Calculated properties

HSE06 predicts that interstitial oxygen close to the interface of o-Hf0.5Zr0.5O2(100) with amorphous SiO2 (0.4 Å into the orthorhombic Hf0.5Zr0.5O2 from interface 2, bonded to 1 Hf + 1 Si + 1 Zr at charge +2, bonded to 1 Hf + 1 Si + 1 Zr at charge -2) (remark: one site in one model; its rebonding leaves an atom further out short of a bond; the defect moves or rebonds away from this site; its depth differs with its charge; this method missed its lab check) has a Fermi energy, from the orthorhombic Hf0.5Zr0.5O2 VBM, at which charge states +2 and +1 are equally stable of 1.20 eV, a (+2/+1) charge transition level relative to the o-Hf0.5Zr0.5O2 CBM, measured downward of 4.36 eV, a (+2/+1) charge transition level above the VBM of amorphous SiO2 of 1.65 eV and a trap depth below the conduction band of amorphous SiO2, +2/+1 transition of 5.82 eV.